compound & space group & case & theory & remark & result & expt. \\
\hline
HZO & #7 & N$_{O}$–La$_{Zr}$ complex, ordered alloy, lowest-energy configuration for each charge state & DFT (r2SCAN) & its two charges lie on unlike sites or axes; not checked against measurements & (+/0) thermodynamic transition level above the valence band edge 1.11 eV; ∂(ε(+1/0) − E$_{VBM}$)/∂P -29 meV/GPa; pressure coefficient of the (+1/0) transition level relative to the conduction band, as depth below the CBM 42 meV/GPa & - \\
luzonite Ga$_{3}$AlAs$_{4}$ & #215 & Nb$_{Al}$, ordered phase of the alloy & G0W0 from r²SCAN + r²SCAN relaxation energies & less sure for a partly filled d or f shell; a charge may not be stable; not converged with the cell's size; not checked against measurements & (2+/+) thermodynamic transition level above the valence band edge 0.25 eV & - \\
zirconium silicate & #141 & Li$_{Zr}$ & hybrid DFT (HSE06) & the host's gap may be too narrow & (+/−) thermodynamic transition level above the valence band edge 1.15 eV; (+/−) thermodynamic transition level below the conduction band edge 5.31 eV; (−/3−) thermodynamic transition level above the valence band edge 1.70 eV; (−/3−) thermodynamic transition level below the conduction band edge 4.76 eV & - \\
α-calcium fluoride & - & Y$_{Ca}$, M$_{tot}$ = 1 μ_B at q = 0, M$_{tot}$ = 0 μ_B at q = -1, metastable state at q = -1 & DFT (r2SCAN) & one charge is never the lowest (negative U); one charge would lose its carrier to a band; this method missed its lab check & (0/−) thermodynamic transition level above the valence band edge 8.36 eV; (0/−) thermodynamic transition level below the conduction band edge -0.33 eV & - \\
hexagonal germanium dioxide & - & Cd$_{Ge}$ & r²SCAN with HSE06 band edges & not converged with the cell's size; the host's gap may be too narrow; the carriers probably lie mostly on the host's atoms & (3+/2+) thermodynamic transition level above the valence band edge 1.21 eV; (3+/2+) thermodynamic transition level below the conduction band edge 4.28 eV & - \\
zinc-blende ZnSe & F-43m & Cu on Zn's site, net spin 1 μB at charge 0 and 0 μB at charge -1 & HISS & this method missed its lab check & (0/−) thermodynamic transition level above the valence band edge 0.72 eV; (0/−) thermodynamic transition level below the conduction band edge 2.14 eV & ZnSe (F-43m): defect level below the conduction band 1.98 eV (single crystal, for Cu, acceptor, Cu on Zn site, singly negative to neutral); ZnSe (zinc blende, F-43m): defect level above the valence band 0.75 eV (for Cu, acceptor) \\
wurtzite GaN & P63mc & Be on Ga's site next to Zn on Ga's site, net spin 0 μB at charge 0 and 1 μB at charge -1 & HISS & one charge is never the lowest (negative U); this method missed its lab check & (0/−) thermodynamic transition level above the valence band edge 0.70 eV; (0/−) thermodynamic transition level below the conduction band edge 3.36 eV & - \\
Zn2SnO4 & P4122 & As on O's site, on the 8d site with 3 Zn + 1 Sn neighbours at a mean 2.04 Å & G0W0 from r²SCAN + r²SCAN relaxation energies & an unsure finite-size correction; a charge may not be stable; the host's gap may be too narrow; not converged with the cell's size; not checked against measurements & (3+/2+) thermodynamic transition level above the valence band edge 2.21 eV & - \\